Simulation summary

## pristine rutile TiO$_{2}$(110) after substitution of 2 Br for each of 2.6 O/nm², removal of one surface atom as TiBr4(g), 1.15 nm^2 surface supercell
HSE06//r²SCAN+rVV10 results
remark: not checked against measurements; a rebuilt layer, which a real surface needn't reach; an upper bound; sensitive to the slab's thickness
energy cost of removal at the easiest site found, with any ligands abstracted from the surface: 2.47 eV

## gas-phase reaction Cd(OtBu)2 → Cd(OH)(OtBu) + Me2C=CH2
transition-state theory on ωB97M(2)//PBE0-D3(BJ) results
remark: not checked against measurements
log10 of the first-order rate coefficient at the high-pressure limit, in s⁻¹, at 200 °C: -13.6
log10 of the first-order rate coefficient at the high-pressure limit, in s⁻¹, at 300 °C: -8.7
log10 of the first-order rate coefficient at the high-pressure limit, in s⁻¹, at 400 °C: -5.2

## CH$_{2}$NH* on the Mo/N-terminated β-Mo$_{2}$N(001) surface
r²SCAN+rVV10//rev-vdW-DF2 results
remark: the same calculation in rev-vdW-DF2 missed its lab check
E$_{ads}$ (negative if bound): -2.71 eV
ΔE$_{form}$ with CH$_{4}$, NH$_{3}$ and H$_{2}$ gases as the energy reference: -0.03 eV

## PZT 50/50 in R3m, hydrogen atom occupying an oxygen lattice site, 9b site, nearest neighbors 1 Ti + 1 Zr, mean bond length 2.05 Å, growth limit giving the lowest formation energy, Δμ(H) = -0.71 eV and Δμ(O) = -2.49 eV vs. the elemental phases
r²SCAN with HSE06 band edges + a polaron self-interaction correction results
remark: not checked against measurements
formation energy E$_{f}$ of the defect with charge 0 for a Fermi level at the top of the valence band: 3.05 eV

## an adlayer of atomic O on Al/Ni-terminated NiAl(110), 0.94 nm² cell
optB88-vdW//rev-vdW-DF2 results
remark: not checked against measurements; lies above a mixture of thinner and denser layers in rev-vdW-DF2
mean formation energy per adsorbate at 6.4 per nm², against O$_{2}$(g): -3.64 eV

## Al(CH$_{3}$)$_{2}$Br(ads) → Al(CH$_{3}$)$_{2}$(ads) + Br(ads) on Al-terminated Al$_{3}$Ti(110)
optB88-vdW//rev-vdW-DF2 results
remark: the same calculation in rev-vdW-DF2 missed its lab check; only an estimate, as no saddle converged; the top lies below the separated reactants or products
apparent activation energy relative to the gas-phase reactant: -1.21 eV

## Rh(111) slab, initially bare, with H surface coverage of 4.0 atoms per square nanometre, reaction 1/2 H2(g) → H(surface), 0.75 nm^2 surface supercell
r²SCAN+rVV10 results
remark: this method missed its lab check; r2SCAN+rVV10's magnetism here may be an artefact
cumulative average reaction energy up to this coverage, starting from zero: -0.62 eV
mean energy change of the reaction on going from 1.3 nm⁻² to this coverage: -0.62 eV

## regular Ga-O bond near the interface of amorphous Al2O3 on β-Ga2O3(-201), 1.8 Å into the β-Ga2O3 from interface 1, total charge 0, reaction: Ga-O + H2 → Ga-H + H-O
RPBE results
remark: one path at one site in one model; an end point may not be fully relaxed; the reactants have a lower arrangement; not checked against measurements
initial-state energy relative to the isolated neutral site and gas-phase H$_{2}$: 2.65 eV

## gaseous NiCl2(NMe3)⁻, anion of: dichloro(trimethylamine)nickel
ωB97M-V//ωB97X-D3(BJ) results
ground-state multiplicity: 2

## gaseous HfCpF2, name: (cyclopentadienyl)difluorohafnium
ωB97X-D3(BJ) results
net atomic charge of hafnium in the Hirshfeld scheme: 0.61 e
Hirshfeld charge on the Cp ligand: -0.02 e
Hirshfeld charge per F atom: -0.30 e
Hf Hirshfeld spin population: 0.86
Cp spin population (Hirshfeld): 0.12
spin population (Hirshfeld) of each fluorine atom: 0.01

## ruthenium in P6$_{3}$/mmc, [10$\bar{1}$1] tensile deformation with full transverse and shear relaxation
r2SCAN results
strain perpendicular to both the pulling direction and [$\bar{1}$2$\bar{1}$0] at 10.6% axial extension: -3.6 %
strain perpendicular to both the pulling direction and [$\bar{1}$2$\bar{1}$0] at 11.2% axial extension: -4.3 %
strain perpendicular to both the pulling direction and [$\bar{1}$2$\bar{1}$0] at 12.5% axial extension: -13.3 %

## wurtzite ZnO in P63mc, interstitial F, charge -1, no free-carrier scattering, 1e20 defects/cm³
HSE06 (partly with r²SCAN force constants) + T-matrix and Boltzmann transport results
remark: the same calculation in r2SCAN missed its lab check on dopants that give free carriers; the defect's scattering is probably a little low
average phonon-defect relaxation rate 1/τ at 1.5 THz, force-constant change only: 1.7 ns⁻¹
average phonon-defect relaxation rate 1/τ at 2 THz, force-constant change only: 4.8 ns⁻¹
average phonon-defect relaxation rate 1/τ at 3 THz, force-constant change only: 31 ns⁻¹
average phonon-defect relaxation rate 1/τ at 4 THz, force-constant change only: 49 ns⁻¹

## TiSi in Pnma, randomly placed Si atoms on Ti sites, 3.1 per 100 lattice sites, or 6% of the Ti sites
PBEsol results
N(E$_{F}$): 0.40 states/(eV atom)

## rhombohedral antimony telluride in R$\bar{3}$m, interstitial nitrogen, atoms exchanged with reservoirs of the pure elements
rev-vdW-DF2 with HSE06 band edges results
remark: an unsure finite-size correction; a lower state may be missing; not checked against measurements
formation energy ΔE$_{f}$ with the Fermi level at the center of the bandgap: 2.06 eV
ground-state defect charge for E$_{F}$ − E$_{V}$ = E$_{g}$/2: -1 e

## gas-phase dissociative electron attachment e⁻ + Mo(cod)(CO)3 → Mo(cod)(CO)2⁻ + CO, cod: 1,5-cyclooctadiene
ωB97M-V//ωB97X-D3(BJ) results
remark: not checked against measurements
reaction threshold energy from thermochemistry at 0 K: 0.77 eV

## hydroxylated monoclinic HfO2(-111), with 2.3 terminal OH and 2.3 bridging OH per nm², gain peak (mostly the O-H stretch of hydrogen-bonded OH bonded to two Hf) in the infrared difference spectrum (after less before, reacting groups only, field normal to the surface, 20 cm-1 line width) of the step OH* + EtSH → SEt* + H2O, 1.3 nm² cell
r²SCAN+rVV10 results
remark: not checked against measurements; the product may have lower forms
per-cell gain in infrared absorption intensity, given as that of one equally tall line: 21 km/mol

## reaction PtCl$_{2}$(g) + e⁻ → PtCl(g) + Cl⁻(g)
B2GP-PLYP-D3(BJ)//ωB97X-D3(BJ) results
remark: not checked against measurements
reaction threshold energy from thermochemistry at 0 K: -0.02 eV

## amorphous InGaZnO_x (In/Ga/Zn molar ratio 5/1/6), O atom (neighbours Zn at 1.94 Å (which has 5 O), In at 2.04 Å (6 O), In at 2.18 Å (4 O); 3.98 Å from the defect) at an O vacancy (charge 0; the missing O was bonded to 2 In, 1 Ga and 1 Zn; nearest metals Ga at 1.6 Å, In at 1.8 Å, Zn at 2.3 Å, In at 2.7 Å and In at 3.5 Å)
r²SCAN with a full core hole results
remark: such values missed their lab check; a learned potential made the glass
O K-edge NEXAFS onset shift referenced to the same atom without the defect: -0.17 eV
ΔE$_{centroid}$ (O K-edge XAS, relative to the same atom without the defect): 0.06 eV

## atomic F adsorbate on the Ir(111) slab, least tightly bound of 6 adsorbed F per cell (10.3 per nm²), on its energetically most favorable site, with the others kept on the surface
rev-vdW-DF2 results
largest atomic displacement in the host lattice caused by all the cell's fluorine atoms together: 0.07 Å
substrate deformation energy per supercell caused by all its F atoms: 0.17 eV

## Pd$_{3}$S$_{4}$Y in Pm$\bar{3}$n, DFT-r2SCAN optimised crystal structure
PBEsol + Boltzmann transport with a constant mean free path results
remark: the same calculation in r2SCAN missed its lab check; the mean Hall coefficient's sign depends on the scattering that is assumed
apparent carrier conc. n$_{Hall}$ at 295 K (from magnitude of avg. R$_{H}$): 13.1 ×10²² cm⁻³
Hall mobility μ$_{H}$ at 295 K per nanometer of mean free path: 0.184 cm² V⁻¹ s⁻¹

## OH-terminated amorphous SiO$_{2}$ (4.1 OH nm⁻²), reaction O-H* + PH3 → O-PH2* + H2, 1.45 nm² periodic slab, gas held at 10 Pa
transition-state theory on ωB97M-V//r²SCAN+rVV10 results
remark: r2SCAN+rVV10 missed its lab check on sticking probabilities; one patch of a glass that a learned potential made; the slab has a lower form
Arrhenius activation energy referenced to the adsorbed state at 250 °C: 3.04 eV
log10 of the forward rate constant from the adsorbed state (s⁻¹) at 250 °C: -18.3
log10 k$_{r}$ (reverse reaction, k$_{r}$ in s⁻¹) at 250 °C: -14.6
log10 of the reactive sticking coefficient at 250 °C: -29.7

## diamond cubic silicon in Fd$\bar{3}$m, substitutional oxygen atom, q = -1, S = 1/2, O displaced into an interstitial-vacancy-like configuration, defect density 1e20 cm⁻³, without electron-phonon scattering
HSE06 (partly with r²SCAN force constants) + T-matrix and Boltzmann transport results
remark: the same calculation in r2SCAN missed its lab check on dopants that give free carriers; leaves out scattering by the defect's spin or reorientation; from a small supercell, whose images affect the defect strongly
phonon thermal conductivity degradation (T = 300 K): 62 %
thermal resistivity increment ΔW (300 K): 9.3 m K/kW

## reactant adduct in the vapor-phase ligand-exchange step MoOF$_{4}$ + Al(CH$_{3}$)$_{3}$ → MoO(CH$_{3}$)F$_{3}$ + Al(CH$_{3}$)$_{2}$F, S = 0
PW6B95-D3(BJ)//ωB97X-D3(BJ) results
remark: not checked against measurements
relative enthalpy ΔH at 298 K (isolated reactants taken as zero): -26.8 kJ mol⁻¹

## c-CH(CH$_{2}$CH$_{3}$)CH$_{2}$CH$_{2}$CH$_{2}$CH$_{2}$/Mo(110)
r²SCAN+rVV10//rev-vdW-DF2 results
remark: the same calculation in rev-vdW-DF2 missed its lab check on binding energies
Gibbs adsorption energy within the harmonic approximation at 200 °C and 10 Pa: 0.30 eV
Gibbs adsorption energy within the harmonic approximation at 300 °C and 10 Pa: 0.56 eV
Gibbs adsorption energy within the harmonic approximation at 400 °C and 10 Pa: 0.81 eV